formula & space group & case & method & atomic volume [A^3/atom] \\
\hline
RbHS (rubidium hydrosulfide) & Cmcm & under a pressure of 3 GPa, initially in the Ama2 phase & BEEF-vdW & 22.9 \\